Computed values

Formula; Symmetry; System; Theory; Result
MgCrN2; R-3m; double counting: following, bands: r2scan, kelvin: 600; r2SCAN+DMFT at 600 K; proportion of states on the magnetic ions at the poorer edge of the DMFT band gap, defined as 0 if the gap is absent or set by a broad band 0.00 %
Sr8ScAl3Ru4O24; Pm-3m, #221; -; r²SCAN; ΔEf -2.6 eV per atom